First-principles data

* hafnium iron hydride HfFeH2 (Cmmm, no. 65): rSCAN (remark: doubtful) electronic density of states near the Fermi level (within about 0.2 eV) 0.526 states/eV per atom
* WC-type niobium mononitride, +1% (0001) biaxial strain: optB88-vdW electronic density of states near the Fermi level (within about 0.2 eV) 0.126 states/eV per atom, E(ε) − E(0) 5.015 meV/atom, average of the two in-plane principal stresses (tension taken as positive) 7.103 GPa
* TiNiGe2Si2 (C2): PBE electronic density of states near the Fermi level (within about 0.2 eV) 0.569 states/eV per atom
* iridium palladium nickel silicide IrPdNi2Si4 (Pm, no. 6): PBEsol electronic density of states near the Fermi level (within about 0.2 eV) 0.283 states/eV per atom
* intermetallic PdFe (R-3m, no. 166): revPBE electronic density of states near the Fermi level (within about 0.2 eV) 0.821 states/eV per atom, average vF 3.973 10⁵ m/s, spin polarisation in the vicinity of the Fermi level -67.21 %, maximum local spin moment 2.916 μB; vs measured: PdFe (P4/mmm): ordered moment = 2.9 μB (for Fe, neutron diffraction)
* niobium tin sulfide NbSn2S6 (P-3m1, no. 164): PBE electronic density of states near the Fermi level (within about 0.2 eV) 0.293 states/eV per atom
* MnP-type nickel monogermanide, under an applied pressure of 9 GPa: LDA (VWN) electronic density of states near the Fermi level (within about 0.2 eV) 0.266 states/eV per atom
* SnSeTe (P3m1, no. 156): LDA (VWN) electronic density of states near the Fermi level (within about 0.2 eV) 0.526 states/eV per atom
* 1T-nickel ditelluride (P-3m1, no. 164): LDA electronic density of states near the Fermi level (within about 0.2 eV) 0.564 states/eV per atom, average vF 5.761 10⁵ m/s
* rocksalt scandium mononitride (Fm-3m, no. 225), under uniaxial strain of +1.5% in the [001] direction: PW91 electronic density of states near the Fermi level (within about 0.2 eV) 0.022 states/eV per atom
* intermetallic TaMo2 (P-3m1, no. 164): PBEsol electronic density of states near the Fermi level (within about 0.2 eV) 0.503 states/eV per atom, average vF 7.633 10⁵ m/s, modulus of rigidity (Hill average) 107.3 GPa, Hill Young's modulus EH 282.7 GPa, c11 398.4 GPa, c12 179.9 GPa
* rocksalt yttrium monoantimonide: PW91 electronic density of states near the Fermi level (within about 0.2 eV) 0.144 states/eV per atom
* HfZrSiGe (Pm): rVV10 electronic density of states near the Fermi level (within about 0.2 eV) 0.312 states/eV per atom
* PdTe2 (P-3m1), +2.4% biaxial strain in the (0001) plane: PBEsol electronic density of states near the Fermi level (within about 0.2 eV) 0.487 states/eV per atom, average vF 6.419 10⁵ m/s, E(ε) − E(0) 10.18 meV/atom, average of the two in-plane principal stresses (tension taken as positive) 2.817 GPa
* ordered Sn1.5Si0.5C (Cm, no. 8): r2SCAN electronic density of states near the Fermi level (within about 0.2 eV) 0.344 states/eV per atom
* intermetallic FeCoMnNi (Pmmm, no. 47), under uniaxial strain of +1% in the [100] direction: LDA electronic density of states near the Fermi level (within about 0.2 eV) 1.519 states/eV per atom, average vF 2.351 10⁵ m/s, spin polarisation in the vicinity of the Fermi level 37.95 %, maximum local spin moment 1.610 μB